DFT results

According to HSE06, orthorhombic HgBeS2 (#33) has a theoretical bandgap of 2.6 eV.
At the HSE06 level, monoclinic NpSe3 (#11) shows a theoretical bandgap of 1.0 eV.